{"formula": "MgBeAsH", "sg": "P3m1", "case": "on the lattice of MgBePH", "xc": "HSE06", "theoretical band gap [eV]": 0.00}
{"formula": "GaTlSSe", "sg": "C2/m", "case": "under uniaxial strain of -1.5% in the [100] direction", "xc": "r²SCAN+rVV10", "lowest optical phonon at the zone centre (negative if imaginary) [cm⁻¹]": 32.29}